DFT results

| Formula | System | Functional | Remark | Absolute height of the 1st of 4 peaks in the oxygen K-edge absorption spectrum [Mb] | O K-edge absorption cross section at the 2nd of 4 peaks [Mb] | O K-edge XANES peak cross-section (peak 3 of 4) [Mb] | O K-edge XAS peak cross-section (peak 4 of 4) [Mb] |
|---|---|---|---|---|---|---|---|
| a-InGaZnO4 obtained at a quenching rate of 3 K ps⁻¹ | O atom (neighbours Ga at 1.83 Å (which has 4 O), Zn at 1.91 Å (5 O), In at 2.14 Å (5 O)), defect-free, quenched sample 1, 1 eV broadening, energy scale calibrated to ZnO's measured peak | r2SCAN with half a core hole | not checked against measurements; a learned potential made the glass | 1.07 | 0.97 | 0.47 | 0.50 |